Computed values

Task: estimate the HSE12s result for Ga_As⁰ (site 4 of 4) in Ga₃B₅N₄As₄ (Cm) (supercell of 32 atoms).
Answer: N(E) within ~0.4 eV of E_F 0.040 states/eV per atom

Task: estimate the r2SCAN result for Tc₂P₃ (C2/m).
Answer: N(E) within ~0.4 eV of E_F 0.290 states/eV per atom